Computed values

formula  symmetry  system  theory  calculated band gap [eV]
Al2CdMgO8Sc2  Pm  in the Sc2MgCdGa2O8 lattice  HSE03  4.11